(010)-oriented 180° domain boundary in polar orthorhombic ZrO2, space group Pca2_1, with the tetragonal pattern reversed and the polar layers in register, which is locally Pbca, strained across the polar axis by -3% along a and 0% along b by DFT (PBEsol) (remark: not checked against measurements) -> domain wall formation energy (DWE) -33.1 mJ/m², coherent domain-wall motion barrier per step, with O kept in its cation tetrahedron 315.5 mJ/m², cross-wall polarization change (O staying in its cation tetrahedron) 116.7 μC/cm2
(100)-oriented 180° domain boundary in polar orthorhombic Hf0.5Zr0.5O2, space group Pca2_1, with the tetragonal pattern kept and the polar layers in register, cations ordered in planes that alternate along c by RPA@r2SCAN on r2SCAN+rVV10 geometries (remark: not checked against measurements; the cell's two walls differ; in a short cell, with convergence untested) -> domain wall formation energy (DWE) 236 mJ/m², coherent domain-wall motion barrier per step, with O kept in its cation tetrahedron 97.0 mJ/m²
(010)-oriented 180° domain boundary in polar orthorhombic HfO2, space group Pca2_1, +2% biaxial strain ⊥ polar axis, tetragonal motif kept, polar layers shifted half a cell by r2SCAN+rVV10 (remark: not checked against measurements) -> domain wall formation energy (DWE) 298.3 mJ/m², coherent domain-wall motion barrier per step, with O kept in its cation tetrahedron 26.6 mJ/m², threshold electric field for barrierless motion of the entire domain wall at 0 K (O stays in its cation tetrahedron) 2.1 MV/cm, cross-wall polarization change (O staying in its cation tetrahedron) 93.4 μC/cm2, excess length normal to the domain wall 13 pm